With r2SCAN, we obtain for a Sb dopant on an In site in w-indium nitride (net charge +2 e) a distance of the antimony atom from its nominal lattice position of 0.00 Å.
Calculations on a Sb dopant on a Zr site in monoclinic zirconia (P2_1/c) (net charge +1 e) with r2SCAN yield a distance of the antimony atom from its nominal lattice position of 0.16 Å.